Calculated properties

When the (100) surface of ZrTiCoSi2 [I-4m2] (3.8 Å film) is calculated with r2SCAN, the WF is 3.68 eV. When the (111) LaIn3 surface [Pm-3m, No. 221] (10.8 Å slab) is calculated with revPBE, the WF is 3.45 eV.